{"compound": "gaseous SiFBrI", "system": "name: bromofluoroiodosilyl radical", "method": "ωB97X-D3(BJ)", "Si Hirshfeld charge [e]": 0.30, "F Hirshfeld charge [e]": -0.19, "Br Hirshfeld charge [e]": -0.08, "I Hirshfeld charge [e]": -0.03, "Si Hirshfeld spin population": 0.63, "F Hirshfeld spin population": 0.06}
{"compound": "wurtzite GaN doped with 41.7% Sc on the cation sites", "system": "film orientation (0001), -3% biaxial strain, Ga₂₈Sc₂₀N₄₈ simulation cell, one quasi-random structure", "method": "r2SCAN+rVV10", "mean in-plane Born effective charge of Ga (plane normal to c) [e]": 2.69, "mean Z*zz of Ga (z ∥ c) [e]": 2.82, "mean in-plane Born effective charge of Sc (plane normal to c) [e]": 3.09, "mean Z*zz of Sc (z ∥ c) [e]": 3.17, "mean in-plane Born effective charge of N (plane normal to c) [e]": -2.86, "mean Z*zz of N (z ∥ c) [e]": -2.96}
{"compound": "Ru(chd)(CO)3 adsorbed on Ru(0001) precovered with 7.5 CO per nm²", "system": "1.59 nm² cell, chd: 1,3-cyclohexadiene", "method": "rev-vdW-DF2", "d_min(Ru_ads-Ru_surf) [Å]": 2.77, "nearest surface Ru distance from adsorbate C [Å]": 2.17, "nearest surface Ru distance from adsorbate O [Å]": 2.14, "largest Ru-C bond length inside the adsorbate [Å]": 2.28, "maximum C-C bond length within the adsorbate [Å]": 1.54, "largest C-O bond length inside the adsorbate [Å]": 1.25}
{"compound": "F₂/hydroxylated m-ZrO₂(1̄11), bridging OH density 4.5 nm⁻²", "system": "coverage 0.75 per nm², reacted: split into 2 × F (on Zr), 1 F-F bond opened", "method": "HSE06-D3//r2SCAN+rVV10", "remark": "not checked against measurements", "energy change on reactive adsorption of the gas-phase molecule (negative if exothermic) [eV]": -4.40}
{"compound": "hydroxylated monoclinic HfO2(001), with 7.6 bridging OH per nm²", "system": "Cl atom (bonded to Hf of the surface; accepting an H bond from O) of reacted SiMe3Cl (split into C3H9Si (on O) and Cl (on Hf)), coverage 0.95 per nm²", "method": "HSE06 ΔSCF on r2SCAN+rVV10 geometries", "remark": "its lab check passed, but had no case like this; other products may be lower", "Cl 2p3/2 binding energy (referenced to the vacuum level of the adsorbate-free surface, calibrated to one measured line) [eV]": 202.81}
{"compound": "electron-impact cracking of SiCl₂I₂ gas to SiClI₂⁺ + Cl + 2e⁻", "method": "B2GP-PLYP-D3(BJ)//ωB97X-D3(BJ)", "remark": "not checked against measurements", "minimum energy thermochemically required for the reaction at 0 K [eV]": 11.68}
{"compound": "cubic ruthenium aluminide", "space_group": "No. 221", "system": "substitutional Mo impurity at the Ru site (Mo(Ru))", "method": "r2SCAN meta-GGA", "partial charge on molybdenum from Bader analysis [e]": -0.12, "atomic magnetic moment of molybdenum [μ_B]": 0.0, "Ω_rel [Å³]": 4.8, "shortest Mo-Ru interatomic distance [Å]": 2.62, "shortest Mo-Al interatomic distance [Å]": 2.65}
{"compound": "SiCl₄ adsorbed on AlN(0001), F-terminated at θ = 3/4 with respect to top Al", "system": "non-dissociative adsorption, θ = 1.00 nm⁻²", "method": "ωB97M-V//r2SCAN+rVV10", "remark": "not checked against measurements; the slab has an unscreened polarization field; at best metastable, as a reacted form is lower in r2SCAN+rVV10; a bond of the surface opens", "binding energy to the surface (negative if bound) [eV]": -1.32}
{"compound": "Si(001)-2x1:Cl", "system": "neutral P atom on Si's site, in-plane supercell area 2.36 nm²", "method": "HSE06-D3(BJ)//r2SCAN+rVV10", "remark": "r2SCAN+rVV10 missed its lab check; its electronic state is in doubt", "segregation energy to the first (top) atomic layer from the 9th (negative = energetically favored) [eV]": 0.67, "ΔE(9→2), negative when favorable [eV]": -0.18, "energy of the atom in the third layer between the dimer rows relative to the ninth layer [eV]": 0.22, "segregation energy from layer 9 to layer 3 (beneath a dimer row), negative if favorable [eV]": -0.27, "fourth-layer segregation energy between the dimer rows, referenced to the ninth layer, negative if favourable [eV]": 0.14, "segregation energy from the ninth to the fourth atomic layer (under a dimer row), negative if favourable [eV]": -0.13}
{"compound": "wurtzite gallium(III) nitride", "system": "substitutional Na impurity at the Ga site (Na(Ga)), charge +1, spin 3/2, about C3v symmetry, nucleus: N with 3 Ga at 1.90 to 1.91 Å and 1 Na at 2.22 Å, 3.55 Å from the atom with the most spin", "method": "r2SCAN on HSE06 geometries", "remark": "in a test radical the isotropic part was over 25% off the all-electron value", "¹⁴N isotropic hyperfine coupling constant [MHz]": 7.30, "axial part b of the ¹⁴N hyperfine interaction (A∥ = a_iso + 2b) [MHz]": 4.48}
{"compound": "α-aluminum oxide", "space_group": "No. 167", "system": "interstitial Co (Coᵢ), total magnetic moment 1 μB for q = 0 and 0 μB for q = -1", "method": "DD-r2SCAN", "remark": "one charge is never the lowest (negative U)", "(0/-1) level relative to the valence band maximum [eV]": 8.88, "(0/-1) level's depth below the conduction band minimum [eV]": 1.27}
{"compound": "decomposition of surface-bound cyclopentadienyl into an adsorbed CCHCHCHCH ring and one hydrogen adatom on the silicon-terminated (110) face of Mo₃Si", "method": "RPBE//rev-vdW-DF2", "barrier height from the adsorbed reactant to the transition state [eV]": 1.08}
{"compound": "gas-phase dissociative ionization e⁻ + SiMe3(NC4H8) → SiMe2(NC4H8)⁺ + CH3 + 2 e⁻", "system": "ligand: pyrrolidino", "method": "ωB97M-V//ωB97X-D3(BJ)", "remark": "not checked against measurements", "minimum energy thermochemically required for the reaction at 0 K [eV]": 9.12}
{"compound": "transition state in the aqueous cleavage of the Ge-H bond of GeH(GeH3)2-H (a cluster model of germanium) by HF2⁻", "system": "1 further explicit water, etchant at 1 mol/L, direct path with no adduct; at this point: Ge-F forms, Ge-H breaks and H transfer", "method": "B3LYP-D4/C-PCM", "Ge–H_LG distance (LG: leaving group) [Å]": 1.894, "imaginary-mode frequency νi (magnitude) [1/cm]": 333, "interatomic distance r(Ge-F) for the developing bond [Å]": 1.996, "angle between the forming bond and the leaving-group bond [deg]": 176}
{"compound": "gas-phase dissociative ionization e⁻ + InMe(AsH3) → In(AsH3)⁺ + CH3 + 2 e⁻", "method": "r2SCAN-D4//ωB97X-D3(BJ)", "remark": "not checked against measurements", "minimum energy thermochemically required for the reaction at 0 K [eV]": 7.42}
{"compound": "a-TiO₂ (4.1 OH/nm²)", "system": "reaction Ru(EtCp)2 → Ru(EtCp)* + EtCp* (Ru(EtCp)2 = bis(ethylcyclopentadienyl)ruthenium), in-plane cell area 1.46 nm²", "method": "HSE06-D3(BJ)//r2SCAN+rVV10", "remark": "not checked against measurements; one patch of a glass that a learned potential made", "energy change from isolated reactants to adsorbed products, surface annealed [eV]": 0.58}
{"compound": "gaseous SbMe3", "system": "name: trimethylantimony", "method": "binary-encounter-Bethe (BEB) theory on Hartree-Fock orbitals with an ωB97M-V threshold", "remark": "not checked against measurements", "total electron-impact ionization cross section at the peak [Å²]": 13.8, "peak position of the electron-impact ionization cross section [eV]": 66}
{"compound": "Si(100)-(2×1) passivated with one H per dimer atom (two per dimer)", "system": "etch step H2O2(g) → H2O (near the surface, with no covalent bond to it) + O (on the site's own Si and its neighbour Si), with the surface's Si-Si parted (the first reaction of H2O2 near the Si-H end group's bond of (*Si)2(*SiH)SiH), 1.18 nm² slab cell", "method": "transition-state theory on r2SCAN+rVV10", "remark": "this method missed its lab check on barriers; another bond may react more easily", "log10 of the rate per vacant site in s⁻¹ for barrier crossing from the gas phase, 1 Torr and 25 °C": -6.8, "log10 of the rate per vacant site in s⁻¹ for barrier crossing from the gas phase, 1 Torr and 250 °C": -2.8, "log10 of the rate per vacant site in s⁻¹ for barrier crossing from the gas phase, 1 Torr and 600 °C": -0.4, "log10(k/s⁻¹) from the adsorbed state at 25 °C": -1.1, "log10(k/s⁻¹) from the adsorbed state at 250 °C": 4.7, "log10(k/s⁻¹) from the adsorbed state at 600 °C": 7.8}
{"compound": "alpha-quartz SiO2", "space_group": "P3221", "system": "Sn on Si's site next to interstitial O, charge +1, spin 1/2, about C1 symmetry, nucleus: Sn with 5 O at 1.88 to 2.24 Å, part of the defect, 2.2 Å from the atom with the most spin", "method": "DD-PBE0 on HSE06 geometries", "remark": "the isotropic part lacks core polarization", "Fermi contact term of the ¹¹⁹Sn hyperfine interaction [MHz]": 47.3, "¹¹⁹Sn dipolar hyperfine coupling T (A∥ = a_iso + 2T) [MHz]": 3.00}
{"compound": "gaseous N,N'-diisopropyl-N'',N''-dimethylguanidine (Hguan)", "system": "C atom (bonded to 3 H and N; one of 2 alike), molecule in isolation", "method": "RPBE ΔSCF on r2SCAN+rVV10 geometries", "C 1s XPS binding energy on the vacuum scale with single-line experimental calibration [eV]": 290.93, "C 1s binding energy shift relative to C bonded to 4 H in gas-phase CH₄ [eV]": 0.09}
{"compound": "gas-phase reaction Si(vinyl)Cl3 → SiHCl3 + C2H2", "method": "CCSD(T)//PBE0-D3(BJ)", "remark": "not checked against measurements", "enthalpy of activation at 298 K (one step) [kJ mol⁻¹]": 384.3}
{"compound": "Ta,N-codoped polar orthorhombic HfO₂ (Pca2₁) with Ta on 6.25% of cation sites and N on 3.12% of anion sites", "system": "cell and ions relaxed to zero stress, single Hf₃₀Ta₂O₆₂N₂ SQS cell, single-domain state, 1 along the long axis, 3 along P measured from the fluorite phase", "method": "DFT-LDA", "remark": "not checked against measurements", "piezoelectric tensor element e33 [C/m²]": -1.39, "piezoelectric tensor element e31 [C/m²]": -1.43, "piezoelectric tensor element e32 [C/m²]": -1.42, "piezoelectric tensor element e15 [C/m²]": -0.22, "piezoelectric tensor element e24 [C/m²]": 0.76}
{"compound": "atomic Cl adsorbed on Si/Ti-terminated C54-TiSi2(131) (axes a < b < c)", "method": "r2SCAN+rVV10//rev-vdW-DF2", "remark": "the same calculation in rev-vdW-DF2 missed its lab check", "ΔE_ads (negative for stable adsorption) [eV]": -4.34, "formation energy with HCl(g) and H₂(g) as reference states [eV]": -2.08}
{"compound": "the reaction RuH2(PF3)4* → RuH2(PF3)3* + PF3* on Ru/Si-terminated CsCl-type RuSi(110)", "method": "harmonic transition-state theory on optB88-vdW//rev-vdW-DF2", "remark": "the same calculation in rev-vdW-DF2 missed its lab check on barriers", "log10 k_fwd (s⁻¹) at 200 °C": 11.3, "log10 k_fwd (s⁻¹) at 300 °C": 11.7, "log10 k_fwd (s⁻¹) at 400 °C": 11.9, "log10 of the reverse rate constant in s⁻¹ at 300 °C, per site at unit coverages": -6.9, "base-10 logarithm of the reactive sticking coefficient at 300 °C": 0.0}